Q: What does r²SCAN+rVV10 give for the (110) surface plane of N4 Sr1 Zr3 in Pm-3m, cubic?
A: The electron work function is 1.97 eV.

Q: What does r2SCAN meta-GGA give for the (121) surface of Th4As3S in P2/c?
A: The electron work function is 2.90 eV.

Task: estimate the r2SCAN meta-GGA result for the (311) surface plane of B1 Ta1 W1 in Fmmm, orthorhombic.
Answer: electron work function 4.56 eV

Task: estimate the r2SCAN meta-GGA result for the (100) surface of Fe4Ni5 in P4/mmm.
Answer: electron work function 4.34 eV

Q: What does r2SCAN meta-GGA give for the (113) surface plane of Ga8 Ho2 Pt1 in P4/mmm, tetragonal?
A: The electron work function is 4.26 eV.

Task: estimate the r2SCAN meta-GGA result for the (011) surface plane of Mn1 N3 Nd2 in Immm, orthorhombic.
Answer: electron work function 4.89 eV

Task: estimate the r²SCAN+rVV10 result for the (0001) surface of Sb2AsSe in R-3m.
Answer: electron work function 4.68 eV

Q: What does r2SCAN meta-GGA give for the (001) surface plane of B1 Ir1 Na1 in Fmmm, orthorhombic?
A: The electron work function is 2.45 eV.

Task: estimate the DFT (PBEsol) result for the (001) surface plane of ThCr2Si2-type LaIr2Si2 (another cut).
Answer: electron work function 2.44 eV

Q: What does r2SCAN meta-GGA give for the (100) surface plane of Ga3 Zn1 Zr3 in C2/m, monoclinic?
A: The electron work function is 3.83 eV.

Q: What does r2SCAN meta-GGA give for the (130) surface plane of Be3 Ga2 Nb3 in Cmcm, orthorhombic?
A: The electron work function is 4.50 eV.

Task: estimate the r2SCAN meta-GGA result for the (110) surface plane of Nb5 P4 Pd4 in I4/m, tetragonal.
Answer: electron work function 4.11 eV

Task: estimate the r2SCAN meta-GGA result for the (101) surface plane of As2 Mn1 Ni7 in I4/mmm, tetragonal.
Answer: electron work function 4.48 eV

Q: What does r2SCAN meta-GGA give for the (0001) surface plane of Ag6 F12 Tc1 in R-3, rhombohedral?
A: The electron work function is 6.33 eV.

Q: What does r2SCAN meta-GGA give for the (100) surface plane of Ge4 Nb5 in Pnma, orthorhombic?
A: The electron work function is 4.04 eV.

Q: What does r²SCAN+rVV10 give for the (100) surface plane of L10 CuAu in P4/mmm, tetragonal?
A: The electron work function is 4.71 eV.